monoclinic Cu₆V₂S₄TeSe₃ [Cm] was studied in SCAN0 (remark: doubtful: it includes the strain energy of another functional's geometry), where its ΔE_mix vs. Cmm2 Cu₃VS₂Te₂ and Cmm2 Cu₃VS₂Se₂ equals 0.088 meV/atom.